First-principles data

With DFT-r2SCAN, we obtain for Zr$_2$Ti$_3$Ir (#166) a spectral reflectance R(λ) at 450 nm of 53 %, a spectral reflectance R(λ) at 550 nm of 59 %, a spectral reflectance R(λ) at 633 nm of 58 % and a spectral reflectance R(λ) at 650 nm of 58 %.